Calculated properties

## Si(110), with one H on each top Si atom, then modified (added H: 4.8 per nm²), recoil ejection of SiH3 from the surface, T = 0 K, supercell area 1.25 nm², outward normal recoil of the whole SiH3 species, with its Si atom 0.97 Å deeper than the topmost atom and 1 Si–Si bond to the surface
r2SCAN molecular dynamics results
remark: this method missed its lab check on differences between elements' cohesive energies; the threshold for a recoil of one of its atoms alone could be quite different
threshold recoil energy E_th: 3.98 eV
threshold recoil energy divided by the unrelaxed removal energy: 1.38

## clean (100) surface of Si0.5Ge0.5 with a p(2×2) arrangement of buckled dimers, recoil ejection of Si from the surface, kick along the outward normal to the Si atom, which has 2 Si-Ge and 1 Si-Si bonds to the surface and lies 0.90 Å below the highest atom, 1.22 nm² cell at 0 K
r2SCAN molecular dynamics results
remark: not checked against measurements
threshold recoil energy E_th: 6.54 eV
threshold recoil energy divided by the unrelaxed removal energy: 1.08